Computed values

nickel monosilicide in Pnma, orthorhombic, structure type: MnP, cell edges: b < a < c, loading: [100] compression, stress state: uniaxial | DFT (r2SCAN) (remark: not well converged with the k-mesh, so an early peak may not be real) | true compressive stress at 0.8% compression: 1.55 GPa | true compressive stress at 2% compression: 3.81 GPa | true compressive stress at 4% compression: 7.67 GPa | true compressive stress at 6% compression: 13.5 GPa | true compressive stress at 8% compression: 19.3 GPa | true compressive stress at 10% compression: 25.2 GPa
cobalt disilicide in Fm-3m, cubic, fluorite structure, uniaxial compression along [111], other stress components relaxed | DFT (r2SCAN) (remark: past the first instability in r2SCAN) | true compressive stress at 19.3% compression: 72.2 GPa | true compressive stress at 19.7% compression: 72.2 GPa | true compressive stress at 20% compression: 71.8 GPa | true compressive stress at 20.5% compression: 71.5 GPa | true compressive stress at 21% compression: 70.5 GPa | true compressive stress at 22% compression: 54.6 GPa
germanium in Fd-3m, cubic, compressed along the [111] axis, cell otherwise free to relax | DFT (PBEsol) | true compressive stress at 17.5% compression: 16.3 GPa | true compressive stress at 18% compression: 15.3 GPa
MoSi2 in I4/mmm, C11b structure, in compression along [001], other stresses relaxed | DFT (r2SCAN) (remark: past the first instability in r2SCAN) | true compressive stress at 30% compression: 419.2 GPa
Ta in Im-3m, in compression along [110], other stresses relaxed | RPBE | true compressive stress at 10.9% compression: 12.4 GPa | true compressive stress at 12% compression: 12.1 GPa | true compressive stress at 14% compression: 8.55 GPa
molybdenum in Im-3m, cubic, compressed along the [100] axis, cell otherwise free to relax | DFT (r2SCAN) | true compressive stress at 10.5% compression: 41.4 GPa | true compressive stress at 12% compression: 39.8 GPa
lithium tantalate in R3c, rhombohedral, LiNbO3-type, uniaxial compression along [0001], other stress components relaxed | DFT (PBEsol) (remark: past the first instability in r2SCAN) | true compressive stress at 26% compression: 54.2 GPa | true compressive stress at 28% compression: 56.5 GPa | true compressive stress at 30% compression: 58.7 GPa
tungsten in Im-3m, cubic, compressed along the [111] axis, cell otherwise free to relax | DFT (r2SCAN) (remark: past the first instability in r2SCAN) | true compressive stress at 30% compression: 536.4 GPa
gallium nitride in P6_3mc, hexagonal, wurtzite, uniaxial compression along [2-1-10], all other stress components relaxed | RPBE (remark: past the first instability in r2SCAN) | true compressive stress at 27% compression: 127.6 GPa | true compressive stress at 28% compression: 107.2 GPa
iridium in Fm-3m, cubic, compressed along the [111] axis, cell otherwise free to relax | DFT (r2SCAN) | true compressive stress at 0.8% compression: 5.51 GPa | true compressive stress at 2% compression: 14.3 GPa | true compressive stress at 4% compression: 30.3 GPa | true compressive stress at 6% compression: 47.6 GPa | true compressive stress at 8% compression: 66.0 GPa
aluminum nitride in P6_3mc, hexagonal, wurtzite, uniaxial compression along [10-10], all other stress components relaxed | DFT (PBEsol) | true compressive stress at 0.8% compression: 2.53 GPa | true compressive stress at 2% compression: 6.30 GPa | true compressive stress at 4% compression: 12.4 GPa | true compressive stress at 6% compression: 18.2 GPa | true compressive stress at 8% compression: 23.2 GPa | true compressive stress at 10% compression: 27.4 GPa
silicon nitride in P6_3/m, hexagonal, β-Si3N4-type lattice, compressed along [2-1-10], other strains unconstrained | DFT (PBEsol) | true compressive stress at 12% compression: 29.1 GPa | true compressive stress at 13% compression: 28.4 GPa | true compressive stress at 14% compression: 30.2 GPa
WSi2 in I4/mmm, C11b structure, in compression along [100], other stresses relaxed | RPBE (remark: past the first instability in r2SCAN) | true compressive stress at 12% compression: 46.4 GPa | true compressive stress at 13.4% compression: 49.9 GPa | true compressive stress at 13.7% compression: 50.2 GPa | true compressive stress at 14% compression: 50.1 GPa | true compressive stress at 14.5% compression: 48.5 GPa | true compressive stress at 15% compression: 15.9 GPa
silica in P3_121, trigonal, α-quartz, uniaxial compression along [10-10], all other stress components relaxed | RPBE | true compressive stress at 24% compression: 23.1 GPa | true compressive stress at 25% compression: 22.5 GPa | true compressive stress at 26% compression: 21.6 GPa
ruthenium in P6_3/mmc, hexagonal, compressed along the [2-1-10] axis, cell otherwise free to relax | RPBE | true compressive stress at 12% compression: 88.7 GPa
Al2O3 in R-3c, corundum-type structure, in compression along [0001], other stresses relaxed | RPBE (remark: past the first instability in r2SCAN) | true compressive stress at 24% compression: 102.6 GPa | true compressive stress at 26% compression: 113.6 GPa | true compressive stress at 28% compression: 125.1 GPa | true compressive stress at 30% compression: 138.1 GPa
InP in F-43m, in compression along [111], other stresses relaxed | DFT (PBEsol) | true compressive stress at 0.8% compression: 0.85 GPa | true compressive stress at 2% compression: 2.12 GPa | true compressive stress at 4% compression: 4.22 GPa | true compressive stress at 6% compression: 6.21 GPa | true compressive stress at 8% compression: 8.13 GPa | true compressive stress at 10% compression: 9.91 GPa
LiNbO3 in R3c, LiNbO3-type structure, in compression along [10-10], other stresses relaxed | DFT (r2SCAN) (remark: past the peak, where the crystal may have given way; past the first instability in r2SCAN) | true compressive stress at 22.5% compression: 49.5 GPa
carbon in Fd-3m, cubic, compressed along the [111] axis, cell otherwise free to relax | DFT (PBEsol) | true compressive stress at 0.8% compression: 9.91 GPa | true compressive stress at 2% compression: 25.6 GPa | true compressive stress at 4% compression: 54.2 GPa | true compressive stress at 6% compression: 85.5 GPa | true compressive stress at 8% compression: 119.7 GPa | true compressive stress at 10% compression: 156.7 GPa
ruthenium aluminide in Pm-3m, cubic, compressed along the [111] axis, cell otherwise free to relax | DFT (r2SCAN) | true compressive stress at 0.8% compression: 2.77 GPa | true compressive stress at 2% compression: 7.37 GPa | true compressive stress at 4% compression: 16.3 GPa | true compressive stress at 6% compression: 27.1 GPa | true compressive stress at 8% compression: 39.8 GPa | true compressive stress at 10% compression: 54.5 GPa
silicon carbide in P6_3mc, hexagonal, polytype 4H, unconfined compression, loading axis [0001] | DFT (r2SCAN) | true compressive stress at 12% compression: 74.9 GPa | true compressive stress at 14% compression: 85.1 GPa | true compressive stress at 16% compression: 93.2 GPa | true compressive stress at 18% compression: 96.8 GPa | true compressive stress at 20% compression: 98.2 GPa | true compressive stress at 21% compression: 97.9 GPa
gallium(III) oxide in C2/m, monoclinic, β-Ga2O3 structure, b < c < a, β = 104°, uniaxial compression along [100], all other stress components relaxed | RPBE | true compressive stress at 0.8% compression: 1.01 GPa | true compressive stress at 2% compression: 2.53 GPa | true compressive stress at 4% compression: 5.08 GPa | true compressive stress at 6% compression: 7.51 GPa | true compressive stress at 8% compression: 9.52 GPa | true compressive stress at 10% compression: 10.8 GPa
cobalt in P6_3/mmc, hexagonal, compressed along the [0001] axis, cell otherwise free to relax | RPBE | true compressive stress at 0.8% compression: 2.67 GPa | true compressive stress at 2% compression: 7.02 GPa | true compressive stress at 4% compression: 14.7 GPa | true compressive stress at 6% compression: 23.0 GPa | true compressive stress at 8% compression: 31.1 GPa | true compressive stress at 10% compression: 38.1 GPa
copper in Fm-3m, cubic, compressed along the [111] axis, cell otherwise free to relax | RPBE | true compressive stress at 0.8% compression: 1.46 GPa | true compressive stress at 2% compression: 3.70 GPa | true compressive stress at 4% compression: 7.62 GPa | true compressive stress at 6% compression: 11.4 GPa | true compressive stress at 8% compression: 15.1 GPa | true compressive stress at 10% compression: 18.4 GPa